DFT results

Within DFT-r2SCAN, a neutral Cu interstitial defect in trigonal vanadium(III) chloride (P-31m) (24-atom cell) is found to have a M_tot per cell of 13 μB and a largest on-site spin moment of 1.958 μB.

Zr substituting for La in La3YO6 (R-3) (1 in 12) was studied in vdW-DF-C09, where its M_tot per cell equals 1 μB and its largest on-site spin moment equals 0.174 μB.

A neutral Ga vacancy in orthorhombic ordered Ga0.25Al0.75P (Pmm2) (under -0.75% of biaxial strain in the (100) plane ({110} on the underlying cubic axes), 32-atom cell) was studied in DFT-PBEsol (remark: doubtful: the moment doesn't fit the electron count, so bands are partly filled on this k-mesh), where its M_tot per cell equals 1.889 μB and its largest on-site spin moment equals 0.167 μB.

I on the S site (site 3 of 3) in hexagonal AgLa3S7Sn (P63) (1 in 28) was studied in DFT-PBEsol (remark: doubtful: the moment doesn't fit the electron count, so bands are partly filled on this k-mesh), where its M_tot per cell equals 0.888 μB and its largest on-site spin moment equals 0.139 μB.

Within optB86b-vdW, C substituting for N (next to 3 Al and 1 Ga) in In2Ga3Al2N7 (Cm) (1 in 21) is found to have a M_tot per cell of 0.998 μB and a largest on-site spin moment of 0.271 μB.

Within DFT-PBEsol, Sb on the Si site (site 2 of 2) in alpha-strontium metasilicate (1 in 6) is found to have a M_tot per cell of 1 μB and a largest on-site spin moment of 0.270 μB.

Ta on the W site (site 1 of 2) in rhombohedral Mg3O6W (R-3) (1 in 4) was studied in DFT-PBEsol, where its M_tot per cell equals 1 μB and its largest on-site spin moment equals 0.064 μB.

Sr on the Nb site in fergusonite yttrium niobate (1 in 4) was studied in BEEF-vdW, where its M_tot per cell equals 3 μB and its largest on-site spin moment equals 0.481 μB.